First-principles data

[HSE06 hybrid DFT] RbNaGa2Si2 [P4mm, #99]: calculated band-gap energy = 0.0 eV
[HSE06 hybrid DFT] Mg2SSe [R-3m], -1% biaxial strain in the (0001) plane: calculated band-gap energy = 2.8 eV
[rMGGAC] Ag2Ga2SeSTe2 [C2, #5], ε_biax = +1% in the (001) plane: calculated band-gap energy = 1.7 eV
[HSE06 hybrid DFT] AlAsO4 [I-4], +2% biaxial strain in the (001) plane: calculated band-gap energy = 6.4 eV
[DD-r2SCANH] Be2Zn4Se4STe [P1]: calculated band-gap energy = 3.2 eV
[AM05] MgCdZnSe3 [Imm2, #44]: calculated band-gap energy = 1.3 eV
[DSH] tetragonal BaO2, shear strain of +3% between the [001] and [110] directions (remark: doubtful: differences from other cells or methods may come from unequal k-meshes, smearings or other settings): calculated band-gap energy = 5.5 eV
[r2SCAN meta-GGA] HfFeIrGa [F-43m, #216] (remark: doubtful: the gap is so narrow that the bands may be crossed or inverted): calculated band-gap energy = 0.1 eV
[evGW0@r2SCAN] AlCl2I [C2/m, #12], in the unit cell of GaCl2I: calculated band-gap energy = 6.8 eV
[LAK] LaYSn2 [Amm2, #38]: calculated band-gap energy = 0.0 eV
[DFT (PBEsol)] CuAl3As2Te2 [P-4m2, #115]: calculated band-gap energy = 0.7 eV
[HSE06 hybrid DFT] TaPt5 [C2/m, #12], ε_biax = +1.5% in the (001) plane: calculated band-gap energy = 0.0 eV
[HSE06 hybrid DFT] Ga5Al2As4Sb3 [R3m, #160], ε_biax = -0.5% in the (10-10) plane: calculated band-gap energy = 0.3 eV
[DFT (PBEsol)] NiGe2 [Pnnm, #58]: calculated band-gap energy = 0.0 eV
[HSE06 hybrid DFT] TeO2 [Fdd2, #43], ε_biax = +1% in the (001) plane: calculated band-gap energy = 4.3 eV [measured: unstrained TeO2 (α, P41212): optical gap = 3.75 eV]
[r2SCAN meta-GGA] InAl3P4 [Amm2, #38]: calculated band-gap energy = 1.7 eV
[HSEsol] Hf3TaN3 [R3m, #160], in the unit cell of Hf3ZrN3: calculated band-gap energy = 0.0 eV
[HSE06 hybrid DFT] YZrSnC [P-3m1, #164], in the unit cell of ScZrSnC: calculated band-gap energy = 0.0 eV
[HSE06 hybrid DFT] ScTiSnN [P-6m2]: calculated band-gap energy = 0.0 eV
[DFT (PBEsol)] Bi2O2S [Pnnm, #58], uniaxial strain ∥ [001]: +0.5%: calculated band-gap energy = 0.7 eV
[HSE12+SOC] Li2YO6I [R-3, #148]: calculated band-gap energy = 5.5 eV
[DFT-LDA] AgTlTe [Cmcm]: calculated band-gap energy = 0.2 eV
[HISS] VTiCN [R3m, #160], 5 GPa: calculated band-gap energy = 0.0 eV
[HSE06 hybrid DFT] TaNbAsP [Pmm2, #25]: calculated band-gap energy = 0.0 eV